First-principles data

Q: What does r²SCAN+rVV10 give for a Ga atom (in CH4GaO; bonded to O and C, and to 2 O of the surface) of the adsorbed product of the step O-GaMe2* + H2O → O-GaMe(OH)* + CH4 (earlier: GaMe3 binds at O-H and loses Me as CH4) on silanol-terminated SiO2 (α-cristobalite, (101) face) with 4.9 single ≡Si–OH sites per nm² (0.61 nm⁻² coverage) (remark: the product may have lower forms)?
A: The r(Ga-O) is 1.82 Å, the r(Ga-C) is 1.93 Å, the length of the shortest bond from gallium to surface oxygen is 1.81 Å, the longest Ga–O(surf) bond length is 2.16 Å and the vertical position with respect to the top non-H surface atom prior to adsorption is 1.0 Å.